Calculated properties

| Crystal | Symmetry | System | Method | Remark | Result |
|---|---|---|---|---|---|
| HfSTe | - | sheet | LDA | doubtful | work function φ 5.1 eV |
| trigonal Mg5ZnO6 | No. 157 | (10-10) plane strained biaxially by +3%, remaining dimensions unchanged | HSE06@PBE | - | calculated minimum direct band gap 4.451 eV |
| monoclinic ordered Hf0.25Ti0.75N | No. 12 | -3% (100) biaxial strain | PBE | - | atomic volume 10 Å³/atom |
| orthorhombic HfTaSi2 | No. 47 | - | PBE | - | E_f -0.3 eV per atom |
| trigonal ordered MoS1.5Se0.5 | No. 156 | - | GFN1-xTB (tight binding) | doubtful: it relaxed to a cell whose proportions differ from the given one's by over 8% | atomic volume 18 Å³/atom |
| monoclinic ordered Zr0.5Ti0.5H2 | No. 12 | -1% (001) biaxial strain | MACE-MPA-0 (machine-learned potential) | doubtful | atomic volume 8 Å³/atom |
| InAl2NP2 | P3m1 | on the lattice of GaAl2NP2 | PET-MAD-S 1.6+D3(BJ) (machine-learned potential) | - | min. optical phonon freq. at Γ (imag. as negative) 51.39 cm-1 |
| tetragonal NaKMnF4 | No. 107 | - | CHGNet 0.3.0+D3(BJ) (machine-learned potential) | - | atomic volume 16 Å³/atom |
| tetragonal K4SrSe2F2 | No. 123 | -1.2% [001] uniaxial strain | PBE+D3(BJ) | - | elastic strain energy 0.194 meV per atom; uniaxial stress (tension positive) -0.048 GPa |
| orthorhombic Sc2BN3 | No. 71 | - | PET-OMat-S (machine-learned potential) | - | min. optical phonon freq. at Γ (imag. as negative) -576.9 cm-1 |
| In3As2P | P3m1 | - | GFN1-xTB (tight binding) | - | single-crystal elastic constant C44 13.93 GPa; Poisson's ratio (Hill) 0.369; H_V (empirical estimate) 2.500 GPa; polycrystalline longitudinal sound velocity 3.880 km/s; polycrystalline transverse sound velocity 1.770 km/s; Debye characteristic temperature from elastic data 196.8 K |
| rhombohedral NaYAsBr | No. 160 | - | r²SCAN | - | atomic volume 27 Å³/atom |